Calculated properties

ωB97X-D3(BJ) gives gaseous Sb(NEtMe)2(OH)⁺ (doublet, cation of: bis(ethylmethylamido)(hydroxo)antimony) a Hirshfeld partial charge on antimony of 0.64 e, a least positive Hirshfeld charge on one ethylmethylamido ligand of 0.05 e, a most positive Hirshfeld charge on one ethylmethylamido ligand of 0.43 e, a net Hirshfeld charge of the hydroxide ligand of -0.12 e, an integrated spin density on the Sb atom (Hirshfeld partitioning) of 0.01 and a lowest Hirshfeld spin population on one ethylmethylamido ligand of 0.07. DFT-HSE06 gives an Er_{Zr} center in monoclinic ZrO2 in P21/c (remark: the host's gap may be too narrow; not checked against measurements; 4f levels left out) a trap level Et − Ev (2+/+) of 0.45 eV, a trap depth Ec − Et (2+/+) of 4.84 eV, a trap level Et − Ev (+/-) of 0.90 eV and a trap depth Ec − Et (+/-) of 4.38 eV. DFT-r2SCAN gives an O atom (bonded to 3 Ga; 3.85 Å from the defect) at an O vacancy (charge 0; the missing O was bonded to 3 Ga; nearest metals Ga at 1.5 Å, Ga at 2.0 Å, Ga at 2.1 Å, In at 3.5 Å and Ga at 3.7 Å) in a-InGaO (In:Ga = 1:5) (remark: not checked against measurements; a learned potential made the glass; with the core hole its sign may differ) an initial-state ΔBE(O 1s) vs. the O mean in the defect-free film of 0.44 eV and a ΔEB(O 1s, initial state) with respect to the same site in the defect-free cell of -0.01 eV. r2SCAN on HSE06 geometries gives the Li_{Ga}-As_{N} complex in wurtzite GaN in P63mc (charge -1, spin 1/2, about C3v symmetry, nucleus: Ga with 4 N at 1.96 to 1.97 Å, 3.49 Å from the atom with the most spin) (remark: the isotropic part lacks core polarization; in a test radical the isotropic part was over 25% off the all-electron value) a ⁶⁹Ga isotropic hyperfine coupling of -2.16 MHz and a ⁶⁹Ga anisotropic hyperfine parameter b (A∥ = a + 2b) of 0.21 MHz. DD-PBE0 on HSE06 geometries predicts that Be on Si's site next to Be on Si's site in 4H-SiC in P63mc (4H polytype, charge -1, spin 1/2, on the hexagonal site of Si and the hexagonal site of Si, about C1 symmetry, nucleus: Si with 4 C at 1.84 to 1.93 Å, 1.87 Å from the atom with the most spin) (remark: the isotropic part lacks core polarization) has a ²⁹Si isotropic hyperfine coupling constant of 22.4 MHz and a ²⁹Si anisotropic hyperfine parameter b (with A∥ = a + 2b) of -0.89 MHz. DFT-r2SCAN predicts that the O atom (of those within 4 Å) whose 1s level changes most at an O vacancy (charge 0) in a-InZnO (In:Zn = 2:1) (remark: such values missed their lab check; a learned potential made the glass; some sites may ionize in a larger cell; some sites aren't minima in HSE06; some sites include a lasting rearrangement of the glass) has a size of the quadrupole coupling C_Q of ¹⁷O, mean over the 5 sites where it's bonded to 4 In of 2.57 MHz. DFT-r2SCAN predicts that iron impurity at the CSL Σ3 (111)[1-10] symmetric tilt boundary in face-centred cubic copper (one solute per 0.66 nm² of boundary area) (remark: not checked against measurements) has an E_seg^FS (substitutional site in bulk Cu → most stable site on either fracture surface, negative = bound) of -0.02 eV. PBEsol on r2SCAN geometries gives La migration by the vacancy mechanism in TaSi2 in P6222 (on Si's site, paired with a vacancy of Si) (remark: not checked against measurements) a solute–vacancy binding energy (positive = attractive) of 2.90 eV. DFT-HSE06 gives V_O in a-In-Nb-O (In:Nb = 5:1) (remark: a learned potential made the glass; not checked against measurements; the RPA puts such levels lower in energy; single trapped electrons weren't searched, and may be lower in hybrids; at some sites another trap is over 1 eV lower) a standard deviation over sites of the +2/0 transition level, both charges at one site of 0.30 eV. ωB97M-V/SMD//B3LYP-D4 predicts that aqueous H2O2–HCl oxidation of the Ge–H bond of GeH2(GeH3)–H as a molecular model of germanium (extra explicit H2O: 3, etchant: 1 M and preassociated, oxidation: single-step) (remark: this method missed its lab check) has a G_rel of the reactant complex (RC) at 25 °C, with the infinitely separated reactants set to zero of 23.3 kJ/mol and a ΔGPC relative to isolated reactants (T = 25 °C) of -354.1 kJ/mol. rev-vdW-DF2//r2SCAN+rVV10 gives the reaction 1/2 S2(g) → S(surface) on CoSi2(111) (Si/Co/Si trilayer termination) + 8.2 S/nm² (adsorbed on the bare surface) (in-plane supercell area: 1.10 nm2) (remark: not checked against measurements; a rebuilt layer, which a real surface needn't reach) an average ΔE of reaction over the coverage range from zero to the present coverage of -1.98 eV and a ΔEr averaged over the coverage interval starting at 3.6 nm⁻² and ending at this coverage of -2.02 eV. DD-r2SCAN gives Mn on the Y site in cubic yttrium oxide in Ia-3 (6-coordinate Y site, mean Y–O bond length 2.28 Å, spin-only moments 3 μB (charge +1) and 4 μB (charge 0)) (remark: the carrier changes its orbital on the way; from an extrapolated curve; such barriers missed their lab check, and real ones can be far lower) an electron capture barrier Eb (classical, CCD, initial charge state q = +1) of 1.70 eV. RPBE//rev-vdW-DF2 predicts that IrF4 on Ir(100) (remark: the same calculation in rev-vdW-DF2 missed its lab check on binding energies) has a ΔG_ads (harmonic approximation, 200 °C, 10 Pa) of -0.25 eV, a ΔG_ads (harmonic approximation, 300 °C, 10 Pa) of 0.02 eV and a ΔG_ads (harmonic approximation, 400 °C, 10 Pa) of 0.29 eV. DFT-HSE06 gives an interstitial H atom near the interface of a Si3N4 layer on Si(111) (amorphous Si3N4 layer, 3.1 Å away from interface 2, bonded to 2 silicon atom(s) when the charge is +1 and 1 when it is -1) (remark: one site in one model) an integrated spin density in charge state +1 of 0.00 μB, a nearest-neighbour distance of the H atom (H–Si), q = +1 of 1.608 angstrom and an IAO atomic charge of H for the defect in charge state +1 of -0.11 e. ωB97M-V/SMD//B3LYP-D4 with 12 explicit outer waters and a learned potential's vibrations predicts that the aqueous conversion of [Y(C2H3O2)(OH)(H2O)5]⁺ (dodecahedral, singlet, ligand bound by 2 carboxyl O) to [Y(C2H3O2)(OH)(H2O)6]⁺ (square antiprismatic, singlet, ligand bound by 1 carboxyl O) (balanced by liquid water; ligand, in any protonation state: acetate) (remark: not checked against measurements; unsure by about 10 kJ/mol) has a standard Gibbs energy change (ΔG°, 25 °C) of 12.0 kJ/mol. RPBE on r2SCAN geometries gives the recoil ejection of W from the surface of W(110)(2×1)-O at half-monolayer coverage, threefold-hollow sites (out-of-plane outward kick to W, surface bonds 10 W-W and 2 W-O, 1.14 Å below the highest atom, 1.13 nm² cell, T 0 K) (remark: the same calculation in r2SCAN missed its lab check on differences between elements' cohesive energies; the free atom's calculated spin isn't the real one's) a vertical dissociation energy for removing a neutral tungsten atom at fixed geometry of 10.36 eV. rev-vdW-DF2 predicts that the reaction Rh(MeCp)(chd)* → Rh(MeCp)* + chd* on Rh(211) precovered with 11.2 H per nm² (1.78 nm² cell, chd: 1,3-cyclohexadiene) (remark: this method missed its lab check on clean surfaces' barriers; DFT didn't follow the whole path; an earlier saddle may be higher) has a transition-state energy relative to the gas-phase reactant of -1.52 eV. HSE06 on r2SCAN+rVV10 geometries predicts that substitutional F_O at the 180° domain boundary on (100) in tetragonal BaTiO3 (a, b lattice-matched to SrTiO3, defect charge +1 e, position (0.5, 0.5, 0) in fractions of the non-polar parent unit cell, 1 defect/65 Å² of domain wall) (remark: not checked against measurements; the defect partly reverses its neighbours; uncorrected for its images' field, which can attract the wall) has a binding energy between defect and domain wall, Eb > 0 for attraction of 0.033 eV and an absolute energy difference between the two domains of 0.000 eV. HSE06 on r2SCAN geometries gives a Ga atom (bonded to 4 O; to 5 O without the defect; 2.36 Å from the defect) at an O vacancy (charge +2; the missing O was bonded to 3 Ga; nearest metals Ga at 2.4 Å, Ga at 2.5 Å, Ga at 2.7 Å, Ga at 3.1 Å and Ga at 3.7 Å) in amorphous Ga2O3 (remark: such values missed their lab check; a learned potential made the glass; includes a lasting rearrangement of the glass) a ⁷¹Ga quadrupole coupling constant (C_Q) of 17.2 MHz. DFT-r2SCAN gives an O atom (bonded to 1 Ga and 3 Zn at 1.82 to 2.11 Å) in amorphous InGaZnO4 (cooled at 3 K/ps) (defect-free, quenched sample 6) (remark: such values missed their lab check; a learned potential made the glass; the sign means little, as η is near 1) a ¹⁷O QCC (C_Q) of -2.42 MHz and a ηQ of 0.95. TASK on r2SCAN+rVV10 geometries gives F-doped 2H-MoS2 (P63/mmc, 6.25% of S sites substituted, 2.3×10²¹ cm⁻³) (3D bulk layered phase, charge-neutral ordered dopants, undoped r2SCAN+rVV10 cell, dopant site with only a mirror plane (m), no spin-orbit) (remark: not checked against measurements; another form is close in energy, and other methods may prefer it; other states lie between the host-like edges; the band edge that is followed isn't the host's outermost in this method) a computed doping-induced band gap change between the host-like band edges of 0.037 eV. ωB97M-V//ωB97X-D3(BJ) predicts that the gas-phase dissociative electron attachment e⁻ + TiCl3(hmds) → TiCl2(hmds) + Cl⁻ (hmds: bis(trimethylsilyl)amido) (remark: not checked against measurements) has a thermodynamic energy threshold E_thr at 0 K of 0.17 eV. DFT-HSE06 predicts that Ca on Al's site next to Ca on Al's site in wurtzite AlN in P63mc (charge -1, spin 1/2, about Cs symmetry, nucleus: Al with 4 N at 1.87 to 1.90 Å, 4.5 Å from the atom with the most spin, mean of 2 alike) has a Voronoi spin population of the atom of 0.004 electrons, a local p-channel spin population (PAW-sphere projection) of 0.003 electrons and a d-orbital spin population in the atom's PAW sphere of 0.001 electrons. RPBE ΔSCF on r2SCAN+rVV10 geometries gives a surface Mo atom (bonded to 10 Mo, and to Si of the adsorbate; level with the adsorbate-free surface's top heavy atom) beside intact adsorbed SiCl2 on bare Mo(110) (coverage 0.89 per nm²) (remark: its lab check passed, but had no case like this; at best metastable, as a reacted form is lower) a Mo 3d5/2 binding energy (referenced to the Fermi level, calibrated to one measured line) of 227.61 eV and a molybdenum 3d5/2 core-electron binding energy shift (ΔCEBE) from the same level in the substrate of -0.28 eV.